First-principles data

1. Zn4BeSeTe4 (Cm, monoclinic), Sb-on-Zn substitution (site 4 of 4), 1 in 12: revPBE (remark: doubtful: the moment doesn't fit the electron count, so bands are partly filled on this k-mesh) net μ_spin per cell 0.504 μ_B, maximum site-projected spin moment 0.101 μ_B
2. PbCaF4 (R-3m, rhombohedral), neutral F-site vacancy (next to 1 Ca, 6 F and 3 Pb), under -1% of biaxial strain in the (0001) plane ({111} on the underlying cubic axes), 24-atom cell: PBEsol (remark: doubtful) net μ_spin per cell 0.124 μ_B, maximum site-projected spin moment 0.013 μ_B
3. ordered Sc0.4In0.2Al0.4N (R3m, rhombohedral), Zn-on-Al substitution (site 2 of 2), 1 in 8: PBE net μ_spin per cell 1.001 μ_B, maximum site-projected spin moment 0.129 μ_B
4. ReCrO4 (P-43m, cubic), Bi-on-Cr substitution, 1 in 8: LDA+U (remark: doubtful: the moment doesn't fit the electron count, so bands are partly filled on this k-mesh) net μ_spin per cell 34.45 μ_B, maximum site-projected spin moment 4.021 μ_B
5. zinc-blende SiGe (F-43m), Co substituting for Si, 1 in 16: PBE net μ_spin per cell 1 μ_B, maximum site-projected spin moment 0.688 μ_B
6. CrNb3S6 (P6322), neutral Cr-on-Nb antisite (site 2 of 2), 40-atom cell: HSE06 net μ_spin per cell 13.12 μ_B, maximum site-projected spin moment 2.915 μ_B
7. BaTiO3 (Pmm2), C substituting for O (site 1 of 3), under +1.5% of biaxial strain in the (100) plane, 5.56% C: PBEsol net μ_spin per cell 2 μ_B, maximum site-projected spin moment 0.686 μ_B
8. Rh3LiNa2O6 (C2/m, monoclinic), P-on-O substitution (site 2 of 2), 1 in 18: PBE net μ_spin per cell 0.999 μ_B, maximum site-projected spin moment 0.123 μ_B
9. calcite-type indium(III) borate, N-on-O substitution, 1 in 24: r2SCAN net μ_spin per cell 1 μ_B, maximum site-projected spin moment 0.452 μ_B
10. ordered W0.5Mo0.5SeTe (P3m1, trigonal), As-on-Se substitution (next to 3 W), 25% As: HSE06 (remark: doubtful) net μ_spin per cell 0.439 μ_B, maximum site-projected spin moment 0.284 μ_B
11. ZnMg2O3 (P-3m1, trigonal), neutral Zn-site vacancy, 24-atom cell: LDA net μ_spin per cell 1.99 μ_B, maximum site-projected spin moment 0.209 μ_B
12. Al2NP (R3m, rhombohedral), neutral N-site vacancy, 28-atom cell: PBEsol (remark: doubtful: the moment doesn't fit the electron count, so bands are partly filled on this k-mesh) net μ_spin per cell 0.789 μ_B, maximum site-projected spin moment 0.036 μ_B